Simulation summary

[rev-vdW-DF2//r2SCAN+rVV10] clean copper (111) surface, MoOF4 adsorbed, 0.88 nm² cell (remark: this method missed its lab check on desorption): non-dissociative adsorption energy (negative if bound) = -0.53 eV